Crystal; Space group; System; Functional; Remark; Result
Ta2Si3As; P4/nmm, #129; -; DFT-r2SCAN; -; "density ρ 9.16 g/cm3; energy relative to competing phases 59 meV atom⁻¹; E_coh 5.91 eV/atom; electronic density of states at the Fermi level N(EF) 0.29 per eV per atom"
B33 zirconium cobalt (010); -; -; r²SCAN+rVV10; -; electron work function 3.84 eV
YInS3; Pnma, #62; -; DFT-r2SCAN; -; "density ρ 4.50 g/cm3; energy relative to competing phases 54 meV atom⁻¹; E_coh 4.60 eV/atom"
ordered Na0.25Li0.75MgSbO4; C2, #5; -; DFT-HSE06; -; calculated band gap 4.74 eV
RuPtSn2; P-3m1; -; DFT-r2SCAN; -; volume per atom 19.6 Å³ per atom
3R-tantalum diselenide; -; -; r²SCAN+D4; -; magnetic moment 0.00 μB per atom
NaBTeO5; Pna21; (110) surface; DFT-r2SCAN; -; surface formation energy 0.97 J/m²
Ba2AgIn7; P-4m2, #115; -; r²SCAN+rVV10; -; ΔHf -0.48 eV/atom
Zr3NiCu4; P4/mmm; -; DFT-r2SCAN; -; "maximum local magnetic moment 0.61 Bohr magnetons; volume magnetization μ0M 0.12 T; magnitude of the spin polarisation P at the Fermi energy 3 %; energetic preference for ferromagnetism over the lowest-lying alternative ordering 4 meV per magnetic atom"
Mo3N2 (10-12); P63/mmc, #194; -; DFT-r2SCAN; -; surface formation energy 2.85 J/m²
Ac4Be3O9; P212121, #19; -; DFT-HSE06; -; calculated direct gap Eg^dir 5.30 eV
Sb2P9; C2/c, #15; -; vdW-DF3-opt2; -; "density ρ 3.29 g/cm3; energy relative to competing phases 57 meV atom⁻¹"
ordered GeSe0.75S0.25; P-1, #2; -; r²SCAN+rVV10; -; incompressibility 29 GPa
Tl3In3WO12; R3, #146; -; DFT-HSE06; -; calculated band gap 2.34 eV
CsCu3Co4Mn2O12; C2/m, #12; -; r²SCAN+U; the magnetic order is undecided; "maximum local magnetic moment 2.66 Bohr magnetons; volume magnetization μ0M 0.26 T; energetic preference for ferromagnetism over the lowest-lying alternative ordering 0.0 meV per magnetic atom"
RbGa3F8; P-1, #2; -; DFT-HSE06; -; calculated band gap 6.69 eV